Computed values

We ran r2SCAN+rVV10 on Cs2PoS2 (Cmc21) and found that its electrons per atom (filled shells, Cs 5p) is 6.0, its band centre from the valence band top (filled shells, Cs 5p) is -8.34 eV, its electrons per atom (filled shells, Po 6p) is 3.7, its electrons per atom (filled shells, S 3p) is 4.9 and its band centre from the valence band top (filled shells, S 3p) is -1.79 eV.

We ran HSE06 on monoclinic SrGa2Si2O8 (P2_1/c, #14) and found that its theoretical least direct gap is 5.97 eV and its theoretical band gap with spin-orbit coupling is 5.97 eV.

When monoclinic C8H14CuN4O8 (P2_1/c, #14) is calculated with r2SCAN+rVV10 shifted to the HSE06 gap, the refractive index at 589 nm (at 47° from c) is 1.47, the refractive index at 589 nm (along b) is 1.69 and the refractive index at 589 nm (at 29° from a) is 1.75.

When BaSrCu2As4 (Amm2) is calculated with r2SCAN, the states at the Fermi level per eV per atom of its element (Ba 5d) is 0.13, the states at the Fermi level per eV per atom of its element (Sr 4d) is 0.12, the states at the Fermi level per eV per atom of its element (Cu 3d) is 0.14, the states at the Fermi level per eV per atom of its element (As 4s) is 0.031 and the states at the Fermi level per eV per atom of its element (As 4p) is 0.36.

When CuMnCrO4 (Imma) is calculated with r2SCAN+U, the nearest neighbours (Mn–O) is 1.94 Å, the nearest neighbours (Cu–O) is 1.97 Å and the nearest neighbours (Cr–O) is 1.99 Å.

When cubic ScTiZnGa (F-43m, #216) is calculated with r2SCAN, the energy of formation is -0.43 eV/atom.

When cubic RuRhZnSb (F-43m, #216) is calculated with r2SCAN, the electrons per atom (filled shells, Sb 5s) is 1.5, the band centre from the Fermi level (filled shells, Sb 5s) is -11.34 eV, the electrons per atom (filled shells, Sb 5p) is 3.3 and the band centre from the Fermi level (filled shells, Sb 5p) is -5.60 eV.

We ran r2SCAN on Ba2PaZrO6 (P4/mmm) and found that its quadrupole coupling size (Zr) is 31.5 MHz and its highest NQR line (Zr) is 9.46 MHz.

When tetragonal Fe5CoRh2 (I4/mmm, #139) is calculated with r2SCAN, the electrons per atom (filled shells, Fe 3d) is 6.6, the band centre from the Fermi level (filled shells, Fe 3d) is -3.28 eV, the electrons per atom (filled shells, Co 3d) is 7.8, the band centre from the Fermi level (filled shells, Co 3d) is -2.87 eV, the electrons per atom (filled shells, Rh 4d) is 8.4 and the band centre from the Fermi level (filled shells, Rh 4d) is -3.21 eV.

When cubic Y2RuAu (Fm-3m, #225) is calculated with r2SCAN, the states at the Fermi level per eV per atom of its element (Y 4d) is 0.45, the states at the Fermi level per eV per atom of its element (Ru 4d) is 0.62 and the states at the Fermi level per eV per atom of its element (Au 5d) is 0.099.

When triclinic Lu2MgCrO6 (P-1, #2) is calculated with r2SCAN+U, the quadrupole coupling size (Mg) is 7.40 MHz, the highest NQR line (Mg) is 2.17 MHz, the field gradient Vzz (Cr) is -9.46 ×10²¹ V/m², the field gradient's asymmetry (Cr) is 0.11, the quadrupole coupling size (Cr) is 34.3 MHz and the highest NQR line (Cr) is 17.2 MHz.

We ran r2SCAN+rVV10 shifted to the HSE06 gap on triclinic C22H24CuN6O10 (P-1, #2) and found that its refractive index at long wavelengths is 1.66, its electronic permittivity is 2.76, its refractive index at 589 nm is 1.69, its birefringence at long wavelengths is 0.267, its birefringence at 589 nm is 0.287 and its Abbe number is 38.

We ran r2SCAN on FeRh3Zn2 (P4/mmm) and found that its plasma frequency is 5.16 eV, its rms Fermi velocity is 6.95 ×10⁵ m/s, its resistivity times mean free path is 12.9 ×10⁻¹⁶ Ω m², its lowest plasma frequency is 3.01 eV, its highest plasma frequency is 5.95 eV and its resistivity times mean free path along best axis is 9.66 ×10⁻¹⁶ Ω m².

When monoclinic GaZr2Te4 (C2/m, #12) is calculated with r2SCAN+rVV10, the electrons per atom (filled shells, Ga 4s) is 1.8, the band centre from the Fermi level (filled shells, Ga 4s) is -4.53 eV, the electrons per atom (filled shells, Ga 4p) is 1.3, the electrons per atom (filled shells, Zr 4d) is 2.9, the band centre from the Fermi level (filled shells, Zr 4d) is -2.86 eV and the electrons per atom (filled shells, Te 5s) is 1.7.

We ran r2SCAN on monoclinic Cs2RbSn2F7 (C2/m, #12) and found that its hole mass (along b) is 1.6 m_e, its hole mass (at 23° from a) is 1.9 m_e and its hole mass (at 2° from [101]) is 3.3 m_e.

When TaNbB2 (Amm2) is calculated with r2SCAN, the absorption of a small sphere in water (400 to 700 nm) is 15 μm²/μm³ and the absorption of a small sphere in water (700 to 1350 nm) is 4.6 μm²/μm³.

When HoErAg2Se4 (Cmm2) is calculated with HSE06 (remark: 4f levels left out), the theoretical least direct gap is 1.84 eV.

When C7H9NO (P21/c) is calculated with r2SCAN+rVV10, the nearest neighbours (H–N) is 1.02 Å, the nearest neighbours (H–O) is 1.02 Å, the nearest neighbours (C–H) is 1.08 Å, the nearest neighbours (C–O) is 1.37 Å and the nearest neighbours (C–C) is 1.39 Å.

When orthorhombic CdTe (Pbca, #61) is calculated with r2SCAN+rVV10 shifted to the HSE06 gap, the theoretical onset above band gap is 0.14 eV, the onset of direct absorption at 10 per μm is 2.77 eV, the direct absorption at 589 nm is 4.0 per μm and the efficiency of an ideal solar cell 0.5 μm thick by direct absorption is 25.6 %.

We ran r2SCAN+rVV10 on BaCaBr4 (P2/c) and found that its energy above hull is 27 meV/atom, its cohesive energy is 4.13 eV/atom and its density is 3.96 g/cm³.

We ran r2SCAN on Sc4Rh7P6 (Im-3m) and found that its unscreened plasma energy of free electrons is 2.89 eV, its lowest plasmon is 19.67 eV, its sunlight absorbed by an opaque piece is 49 %, its daylight through a 10 nm film is 21 % and its mean interband ε2 from 800 to 2500 nm is 22.

When monoclinic Sm2Si2O7 (P2_1/c, #14) is calculated with r2SCAN, the electron density of states mass is 2.6 m_e, the effective density of conduction states at 300 K is 1.1e+20 per cm³, the distance to the next conduction band is 0.00 eV, the hole mass is 4.1 m_e, the hole density of states mass is 4.0 m_e and the effective density of valence states at 300 K is 2e+20 per cm³.

When tetragonal ZrNbSi (P4/nmm, #129) is calculated with r2SCAN, the volume is 18.2 Å³/atom.

We ran r2SCAN on Rb2RhAgH6 (P-3m1) and found that its electrons per atom (filled shells, Rb 4p) is 6.0, its band centre from the valence band top (filled shells, Rb 4p) is -10.54 eV, its electrons per atom (filled shells, Rh 4d) is 8.4, its band centre from the valence band top (filled shells, Rh 4d) is -1.66 eV, its electrons per atom (filled shells, Ag 4d) is 9.9 and its band centre from the valence band top (filled shells, Ag 4d) is -2.73 eV.